Computed values

When Heusler Rh2CuSn (Fm-3m) is calculated with PBEsol+SOC, the ħω_ph at 50% of cumulative ρ(77 K) is 13 meV. We ran r²SCAN on YCu4Al8 (No. 139) and found that its ħω_ph at 50% of cumulative ρ(77 K) is 17 meV. We ran r²SCAN on L12 YIn3 and found that its ħω_ph at 50% of cumulative ρ(77 K) is 11 meV. We ran r²SCAN on PtSi2 (Pnnm) and found that its ħω_ph at 50% of cumulative ρ(77 K) is 12 meV. We ran PBEsol+SOC on ThRhGa (P-62m) and found that its ħω_ph at 50% of cumulative ρ(77 K) is 12 meV. We ran r²SCAN on gamma-TiCu (P4/nmm) and found that its ħω_ph at 50% of cumulative ρ(77 K) is 16 meV. When Y3Ru4Si12 (No. 64) is calculated with PBEsol, the ħω_ph at 50% of cumulative ρ(77 K) is 19 meV. We ran PBEsol+SOC on Y2IrAl4Ge2 (No. 139) and found that its ħω_ph at 50% of cumulative ρ(77 K) is 16 meV.